First-principles data

| formula | space group | system | method | remark | result |
|---|---|---|---|---|---|
| α-Al2O3 | R-3c | N on O's site next to N on O's site, charge -1, spin 1/2, about C1 symmetry, nucleus: N with 4 Al at 1.84 to 1.99 Å, part of the defect, 2.61 Å from the atom with the most spin | HSE | - | spin-up minus spin-down p occupation in the atom's PAW sphere 0.179 electrons |
| diamond cubic silicon | - | C interstitial (C_{i}), charge -1, spin 1/2, about Cs symmetry, nucleus: Si with 1 C at 1.81 Å and 3 Si at 2.32 to 2.44 Å, 2.71 Å from the atom with the most spin | PBEsol on HSE06 geometries | the isotropic part lacks core polarization | isotropic HFCC of ²⁹Si -40.0 MHz; axial component b of the ²⁹Si hyperfine tensor (A∥ = a + 2b) -0.41 MHz |
| atomic O adsorbed on Ru(0001), with a quarter layer of O in hcp hollows (2×2) | - | coverage of 0.99 nm⁻² | r2SCAN+rVV10 | a bond of the surface opens | shortest O(adsorbate)-Ru(surface) bond length 1.97 Å |
| amorphous InGaZnO4 | - | Ga atom (neighbours O at 1.84, 1.84 and 1.87 Å; nearest metal Zn at 2.85 Å; 1.67 Å from the defect) with the most spin in its sphere at an O vacancy (charge +1; the missing O was bonded to 1 In, 1 Ga and 1 Zn; nearest metals Ga at 1.7 Å, Zn at 2.1 Å, In at 2.2 Å, Zn at 2.8 Å and Zn at 3.0 Å) | r²SCAN | not checked against measurements; a learned potential made the glass; this method's Ga and In couplings were 30 to 70% too small in two measured radicals; the isotropic part lacks core polarization; this form is never the stable one in HSE06 | Fermi contact term of the ⁶⁹Ga nucleus 1624 MHz; principal ⁶⁹Ga hyperfine coupling constant of smallest magnitude 1557 MHz; principal value of A(⁶⁹Ga) with the second-largest magnitude 1559 MHz; largest-magnitude principal value of the ⁶⁹Ga hyperfine tensor 1758 MHz |
| electron-impact ion-pair formation from gas-phase C2H3Cl giving C2H3⁺ and Cl⁻ | - | parent molecule: chloroethylene | r2SCAN-D4//ωB97X-D3(BJ) | not checked against measurements | thermodynamic energy threshold E_thr at 0 K 9.10 eV |
| the reaction SiHCH3* → CH3* + SiH* on Mo(110) | - | - | r2SCAN+rVV10//rev-vdW-DF2 | not checked against measurements | reaction energy E_rxn, non-interacting separate adsorbates -0.10 eV |
| amorphous SiO2 with 4.1 OH per nm² | - | reaction [C5H9O2]* + MoO2Cl2 → Cl* + [C5H9O2]MoO2Cl at a full inhibitor layer of pivalic acid (bound by tBuCOOH + OH* → C5H9O2* + H2O; 2.8 per nm²), less one molecule per cell,, 1.45 nm² cell, gas at 10 Pa | transition-state theory on optB88-vdW//r2SCAN+rVV10 | not checked against measurements; one patch of a glass that a learned potential made; the slab has a lower form; with estimated vibrations | log10 of the first-order rate constant for reaction of the adsorbed species, in s⁻¹, at 400 °C 0.7 |
| bare W(100) | - | one impact of a neutral 8 eV He atom, incident along the normal, on a line that passes 1.81 Å from W at the top and 1.89 Å from W at the top, slab at 0 K, depths below the host's highest atom, negative above it | r2SCAN molecular dynamics | one trajectory, not a mean | increase in potential energy at t = 0.7 fs 0.06 eV; increase in potential energy at t = 4 fs 0.19 eV; increase in potential energy at t = 7.4 fs 0.51 eV; increase in potential energy at t = 10.8 fs 1.20 eV; increase in potential energy at t = 14.6 fs 2.72 eV; increase in potential energy at t = 19.1 fs 4.77 eV |
| surface-hydroxylated m-HfO2(-111) (2.3 OH_t and 2.3 OH_br per nm²) | - | N atom (bonded to 2 C and Si; accepting an H bond from O) of intact adsorbed SiMe2(NMe2)2, surface coverage 0.76 nm⁻² | r2SCAN ΔSCF on r2SCAN+rVV10 geometries | its lab check passed, but had no case like this | N 1s binding energy (referenced to the vacuum level of the adsorbate-free surface, calibrated to one measured line) 403.81 eV |
| InCl2 + NH3⁺ product channel in the gas-phase dissociation of InCl2(NH3)⁺ | - | - | ωB97M-V//ωB97X-D3(BJ) | not checked against measurements | dissociation energy at 0 K 4.05 eV |
| La + Au system (two neutral atoms in free space) | - | for the lowest-energy unrestricted determinant found | scalar-relativistic r2SCAN | - | S² expectation value at an internuclear distance of 0.4 Å 2.01; S² expectation value at an internuclear distance of 0.45 Å 2.01; S² expectation value at an internuclear distance of 0.5 Å 2.01; S² expectation value at an internuclear distance of 0.6 Å 2.01; S² expectation value at an internuclear distance of 0.7 Å 2.01; S² expectation value at an internuclear distance of 0.8 Å 2.02 |
| gaseous RuHF | - | name: fluorohydridoruthenium | binary-encounter-Bethe (BEB) theory on Hartree-Fock orbitals with an ωB97M-V threshold | not checked against measurements; Hartree-Fock's electronic state may differ from DFT's; a ground state's spin is unsure | ionization rate constant Kiz for Maxwellian electrons at Te = 2 eV 1.2e-16 m³/s; ionization rate constant Kiz for Maxwellian electrons at Te = 3 eV 1e-15 m³/s; ionization rate constant Kiz for Maxwellian electrons at Te = 5 eV 7e-15 m³/s; ionization rate constant Kiz for Maxwellian electrons at Te = 10 eV 3.8e-14 m³/s |
| clean TiN(100) | - | N atom (bonded to N, and to Ti of the surface) of intact adsorbed N2, surface coverage 0.86 nm⁻² | RPBE ΔSCF on r2SCAN+rVV10 geometries | its lab check passed, but had no case like this | N 1s binding energy (referenced to the Fermi level, calibrated to one measured line) 399.98 eV; N 1s binding energy shift relative to the substrate peak 2.76 eV |
| gas-phase reaction AuMe(thf) → AuMe + THF | - | thf: tetrahydrofuran | a collision-limit estimate on r2SCAN-D4//PBE0-D3(BJ) | not checked against measurements | maximum possible log10 k∞ at 200 °C, k∞ in s⁻¹ 7.9; maximum possible log10 k∞ at 300 °C, k∞ in s⁻¹ 9.6; maximum possible log10 k∞ at 400 °C, k∞ in s⁻¹ 10.8 |
| ε1-Cu3Ge | Pmmn | with the a axis shorter than b | LAK | not checked against measurements | areal ballistic conductance for transport normal to the (111) plane 0.797 ×10¹⁵ S/m²; orientation-averaged ballistic conductance per unit area 0.789 ×10¹⁵ S/m² |
| electron-impact ion-pair formation from gas-phase GaHI2 giving GaHI⁺ and I⁻ | - | - | CCSD(T)//ωB97X-D3(BJ) | not checked against measurements | thermodynamic energy threshold E_thr at 0 K 7.23 eV |
| GaN(0001), with three Cl for every four top Ga atoms | - | top Ga atom (originally bonded to 3 N and 2 Cl) carrying 1 acac (the surface has 1 Cl fewer), 1.05 nm² cell | r2SCAN+rVV10 | the polar slab has an unscreened field | atoms-in-molecules (AIM) Bader charge of Ga 1.77 e; sum of the Bader charges of the ligands -0.65 e; outward displacement of the Ga atom 0.02 Å; shortest Ga-surface bond distance, d_min 1.96 Å; residual coordination number of the Ga atom to the surface 3 |
| monoclinic Al7BN8 | Cm | substitutional Mo on the B site (Mo_{B}), chemically ordered alloy | HSE | - | nearest-neighbour Mo–N distance, charge state 0 2.08 Å; Δr(Mo) from the lattice site, q = 0 0.28 Å; nearest-neighbour Mo–N distance, charge state -1 2.15 Å; Δr(Mo) from the lattice site, q = -1 0.27 Å; nearest-neighbour Mo–N distance, charge state -3 2.14 Å; Δr(Mo) from the lattice site, q = -3 0.25 Å |
| corundum-type gallium oxide | - | substitutional As on the Ga site (As_{Ga}), neutral defects, 1 × 10²⁰ cm⁻³, directionally averaged | PBEsol (partly with r2SCAN force constants) + T-matrix and Boltzmann transport | the same calculation in r2SCAN missed its lab check; may not be converged in the phonon mesh | lattice contribution to thermal conductivity at room temperature including boundary scattering with Lb = 20 nm 5.42 W/(m K); lattice contribution to thermal conductivity at room temperature including boundary scattering with Lb = 100 nm 8.19 W/(m K); lattice contribution to thermal conductivity at room temperature including boundary scattering with Lb = 1000 nm 11.9 W/(m K) |
| a 5-atom W cluster on Al(111) | - | lowest form found, unreacted with the surface | RPBE | the same calculation in r2SCAN+rVV10 missed its lab check; rests on an intact structure that is metastable against reacting with the surface | binding energy per atom relative to isolated adatoms (positive = bound) 1.89 eV; reaction energy for cluster(N) → cluster(N−1) + isolated adatom, all adsorbed 2.43 eV; excess energy per atom relative to the bulk metal 2.14 eV; Eb = (E_slab + n E_atom − E_cluster/slab)/n 5.51 eV |
| the aqueous cleavage of the Si-N bond of Si(NHSiH3)2F-NHSiH3 (a cluster model of silicon nitride) by water (helped by HF) | - | 3 further explicit waters, etchant at 1 mol/L, an alternative to the lowest path found, associative path | r2SCAN-D4/SMD//B3LYP-D4 | this method missed its lab check; ωB97M-V's Si-N barriers are far below those from measured etch rates | Gibbs free energy barrier at 25 °C (largest rise from the reactants or any preceding minimum) 54.9 kJ mol⁻¹ |
| hydrogenated amorphous silicon nitride (SiN:H) with 20% H (modelled as Si44N62H26) | - | reaction Si-H + H2 → Si-H + H2 of one molecule with one Si-H bond, at one 1.47 Å bond picked for a low product, with the attacked Si bonded to 1 H and 3 N, and the leaving H to 1 Si, with the molecule beside it, before it reacts | r2SCAN+rVV10 | the glass is a bond-switching model | Si–H distance (attacked atom to leaving atom) 1.47 Å; distance of the molecule's attacking hydrogen atom from the attacked silicon atom 4.05 Å; H–H separation between the attacking and transferring atoms of the molecule 0.75 Å; interatomic distance from the departing H to the transferring H 3.31 Å |
| copper (111) substrate carrying an adsorbed layer of atomic hydrogen | - | in-plane cell area 0.9 nm² | r2SCAN+rVV10//rev-vdW-DF2 | - | average formation energy per adsorbate with respect to H2 gas, 1.1 adsorbates/nm² -0.36 eV; average formation energy per adsorbate with respect to H2 gas, 4.4 adsorbates/nm² -0.36 eV; average formation energy per adsorbate with respect to H2 gas, 6.7 adsorbates/nm² -0.36 eV; average formation energy per adsorbate with respect to H2 gas, 8.9 adsorbates/nm² -0.34 eV; average formation energy per adsorbate with respect to H2 gas, 11.1 adsorbates/nm² -0.35 eV; average formation energy per adsorbate with respect to H2 gas, 13.3 adsorbates/nm² -0.35 eV |
| 3C-silicon carbide | F-43m | substitutional Mg on the Si site (Mg_{Si}), each chemical potential set to the energy per atom of the pure element | HSE | not checked against measurements | ΔHf (EF = E_VBM + Eg/2) 4.82 eV; thermodynamically stable charge state at EF = E_VBM + Eg/2 -1 e; formation energy at the VBM for charge state +1 4.63 eV; formation energy at the VBM for charge state 0 5.03 eV; formation energy at the VBM for charge state -1 5.94 eV; formation energy at the VBM for charge state -2 7.18 eV |